{"compound": "van der Waals stack of 5 MoS2 sheets in the order AbA, CaC, AcA, CaC, AbA", "system": "sites lettered from the bottom, anions in capitals", "method": "r²SCAN+rVV10", "remark": "not checked against measurements", "mean on-site electrostatic potential of layer 5 with respect to that of layer 4 (layers labeled from the bottom) [mV]": -62.0, "net electron transfer from layer 4 to the overlying layer 5 [×10¹² cm⁻²]": 1.79}
{"compound": "clean Si(100)-p(2×2) surface with asymmetric dimers", "system": "surface Si atom (bonded to H and 3 Si; 0.2 Å below the adsorbate-free surface's top heavy atom) beside reacted SiH4 (split into SiH3 (on Si) and H (on Si)), coverage 0.85 per nm²", "method": "r²SCAN on r²SCAN+rVV10 geometries", "remark": "other products may be lower", "Bader charge on Si in the ground state [e]": 0.64, "atoms-in-molecules (AIM) charge on Si with the core vacancy present and its charge counted [e]": -0.65}
{"compound": "GeSi3", "space_group": "P-4m2", "system": "Co on Ge's site, an ordered alloy", "method": "r²SCAN with HSE06 band edges", "remark": "such peaks were too low in GaN; this method missed its lab check on levels", "vertical emission energy for radiative hole capture by the -1 state [eV]": 0.53}
{"compound": "gaseous SiHFBr", "system": "name: bromofluorosilyl radical", "method": "ωB97M-V//ωB97X-D3(BJ)", "Si 3p AO contribution to the ionized MO (vertical ionization) [%]": 44, "Si 3s AO contribution to the ionized MO (vertical ionization) [%]": 19, "Br 4p AO contribution to the ionized MO (vertical ionization) [%]": 18, "H 1s AO contribution to the ionized MO (vertical ionization) [%]": 8, "F 2p AO contribution to the ionized MO (vertical ionization) [%]": 6, "vacated-MO fraction outside the free atoms' occupied AO shells (vertical ionization) [%]": 5}
{"compound": "the gas-phase silylation WOCl4 + SiH2Cl2 → WO(SiHCl2)Cl3 + HCl", "method": "ωB97M-V//ωB97X-D3(BJ) (ωB97X-V for some structures)", "quantum tunnelling correction factor at 100 °C from the Eckart model for the highest transition state": 1.9, "quantum tunnelling correction factor at 200 °C from the Eckart model for the highest transition state": 1.5, "quantum tunnelling correction factor at 300 °C from the Eckart model for the highest transition state": 1.3, "quantum tunnelling correction factor at 400 °C from the Eckart model for the highest transition state": 1.2}
{"compound": "unimolecular decomposition of CoS2(g) to CoS(g) and S(g)", "method": "r²SCAN-D4//ωB97X-D3(BJ)", "remark": "not checked against measurements; a ground state's spin is unsure", "bond strength (BDE, 0 K) [eV]": 2.86}
{"compound": "orthorhombic (oIII, Pca2_1) ZrO2 with 3.12% of its oxygen sites left vacant without charge compensation", "system": "(001) film at 0% biaxial strain, Zr32O62 cell, single domain, axis 1 the long one and 3 along the polarization as counted from fluorite", "method": "DFT-r2SCAN", "remark": "not checked against measurements", "elastic stiffness C11 [GPa]": 353, "elastic stiffness C22 [GPa]": 371, "elastic stiffness C33 [GPa]": 344, "elastic stiffness C23 [GPa]": 118, "elastic stiffness C13 [GPa]": 103, "elastic stiffness C12 [GPa]": 139}
{"compound": "Ga dangling bond (backed by three N) with added Cl near the interface of Al2O3 on Al0.25Ga0.75N(0001)", "system": "0.8 Å into the Al0.25Ga0.75N from interface 1, the Ga face, (0001), of Al0.25Ga0.75N against Al2O3", "method": "DFT-HSE06", "remark": "one site in one model; this method missed its lab check", "isotropic Cl-35 hyperfine coupling constant of the atom with the largest spin density, charge state +1 [MHz]": 65.4}
{"compound": "amorphous In-Ga-Zn oxide (In:Ga:Zn = 3:2:1)", "system": "O atom (bonded to 3 In and 1 Ga; 2.97 Å from the defect) at an O vacancy holding one H (charge +1; as H on metal; the missing O was bonded to 2 In and 2 Ga; nearest metals In at 2.0 Å, Ga at 2.3 Å, In at 2.3 Å, Ga at 2.4 Å and In at 2.9 Å)", "method": "DFT-r2SCAN", "remark": "not checked against measurements; a learned potential made the glass; without the cell's charged background, about 0.2 eV higher per unit of positive charge; with the core hole its sign may differ", "initial-state ΔBE(O 1s) vs. the O mean in the defect-free film [eV]": 0.15, "initial-state O 1s core-level binding energy shift relative to the same atom in the defect-free structure [eV]": -0.05}
{"compound": "zinc-blende SiC (3C, F-43m) with 3.7% Al substitution on the C sublattice (1.8×10²¹ dopants/cm³)", "system": "periodic array of neutral dopants, at the undoped r2SCAN lattice, no spin-orbit coupling", "method": "TASK on r²SCAN geometries", "remark": "not checked against measurements; the valence band edge is ill-defined", "doping-induced shift of the lowest level of the split valence band edge (majority spin) [eV]": -0.261, "spectral weight of the lowest level of the split valence band edge (majority spin) [%]": 75, "dopant-induced shift ΔE of the second-lowest sublevel of the majority-spin valence-band edge [eV]": 1.654, "host VBM character of the second-lowest VBM-derived majority-spin level [%]": 18}
{"compound": "the gas-phase abstraction IrCl3 + H → IrCl2 + HCl", "method": "transition-state theory with Eckart tunneling on PW6B95-D3(BJ)//ωB97X-D3(BJ)", "remark": "not checked against measurements; in ωB97M-V at 300 °C it's limited by collisions, so only an upper bound; overstated, as the saddle lies below the reactants; strong spin-orbit coupling is left out", "log10 of the high-pressure-limit rate constant (cm³ molecule⁻¹ s⁻¹) at 100 °C": -8.7, "log10 of the high-pressure-limit rate constant (cm³ molecule⁻¹ s⁻¹) at 200 °C": -8.6, "log10 of the high-pressure-limit rate constant (cm³ molecule⁻¹ s⁻¹) at 300 °C": -8.6, "log10 of the high-pressure-limit rate constant (cm³ molecule⁻¹ s⁻¹) at 400 °C": -8.5}
{"compound": "fluorine incorporated in place of oxygen in a low-density amorphous InGaZnO4 network (mass density 5.24 g/cm³)", "system": "at an O site originally bonded to Ga at 1.81 Å, Ga at 1.85 Å, Zn at 2.01 Å", "method": "HISS", "remark": "a learned potential made the glass; not checked against measurements; one site in one model; may include the glass's own relaxation; the ion has left its site, so it's more like an interstitial near a neutral vacancy", "(1+/1−) CTL below the CBM [eV]": -0.26}